Simulation summary

With r²SCAN+rVV10, we obtain for an unsupported c-ZrO2(111) film (P-43m, 5 cation layers) (-4.5% biaxial in-plane strain, bare slab, symmetry-preserving) (remark: not checked against measurements) a xx component of the bulk stress tensor at equal strain (x along the 6.89 Å in-plane cell vector, positive for tension) of -10.73 GPa, a yy component of the bulk stress tensor at equal strain (x along the 6.89 Å cell vector, z along the film normal, positive for tension) of -10.76 GPa and a magnitude of σ_xy in the identically strained bulk (x along the 6.89 Å cell edge, y in-plane) of 0.03 GPa.